We ran G0W0 with the Bethe-Salpeter equation (from r2SCAN) on Rb3BAs2 (C2/c) and found that its energy of the lowest direct exciton by G0W0 and the Bethe-Salpeter equation is 2.46 eV and its computed binding energy of the exciton that the optical gap counts is 0.58 eV. We ran G0W0 with the Bethe-Salpeter equation (from r2SCAN) on Ga2Si2O7 (P21/c) and found that its energy of the lowest direct exciton by G0W0 and the Bethe-Salpeter equation is 6.64 eV and its computed binding energy of the exciton that the optical gap counts is 0.56 eV.